First-principles data

[r²SCAN+U] CaWF5 in C2/c: calculated lowest direct bandgap = 3.57 eV, calculated fundamental gap including spin–orbit effects = 3.47 eV
[r²SCAN+rVV10] trigonal lanthanum nitride La₃N₂ in P3̄m1: number of 5d electrons per lanthanum atom in filled states = 1.7, lanthanum 5d band centre (filled states only, Fermi level at zero) = -2.30 eV, number of 4f electrons per lanthanum atom in filled states = 0.2, lanthanum 4f band centre (filled states only, Fermi level at zero) = -2.45 eV, number of 2p electrons per nitrogen atom in filled states = 3.9, nitrogen 2p band centre (filled states only, Fermi level at zero) = -3.20 eV
[r2SCAN] Sc2Rh2Ga in Immm: nearest-neighbour Rh–Ga distance = 2.51 Å, nearest-neighbour Sc–Rh distance = 2.71 Å
[r²SCAN+rVV10] trigonal barium lead chloride BaPb₂Cl₆ in P3̄1m: m_h* (ab plane) = 2.1 mₑ, hole effective mass along the c axis = 1.6 mₑ
[r2SCAN] orthorhombic La₂Mg₄PdPt intermetallic in Amm2: C11 = 80.2 GPa, C12 = 55.0 GPa, C13 = 34.0 GPa, C22 = 83.9 GPa, C23 = 46.8 GPa, C33 = 108 GPa
[HSE06] Tl2SbBr5 in C2: calculated lowest direct bandgap = 2.06 eV, calculated fundamental gap including spin–orbit effects = 1.91 eV, calculated minimum direct band gap with spin-orbit coupling = 1.99 eV
[r²SCAN with spin–orbit coupling] orthorhombic potassium cerium silver sulfide KCeAgS₃ in Cmcm: spin splitting of the valence band = 0.00 meV, α (VB spin splitting) = 0.00 eV Å, conduction-band spin splitting = 0.00 meV, CB spin-splitting coefficient α = 0.00 eV Å
[r2SCAN] tetragonal nickel iridium palladium silicide Ni₂IrPdSi₂ in P4mm: Re ε_r at 633 nm wavelength = 5.2, imaginary part of the dielectric constant at a wavelength of 633 nm = 21